First-principles data

Task: estimate the r2SCAN meta-GGA result for Y2ScCuAl3Ge2 [Amm2].
Answer: dip position in the reflection spectrum 410 nm and dip reflectance 49 %

Q: What does r2SCAN meta-GGA give for Sc4Ir3Ag [R-3m]?
A: The dip position in the reflection spectrum is 460 nm and the dip reflectance is 31 %.